At the PBE level, Bi2FeAlO6 in P4/mmm, #123 shows a cell volume per atom of 11.2 A^3/atom.